DFT results

Compound, Space group, Functional, Remark, Result
AlNbO4, P-4m2, LAK, doubtful, effective mass of electrons 0.83 m₀
Pb3CGe2, I-4m2, vdW-DF-cx, -, average volume per atom 28.0 A^3/atom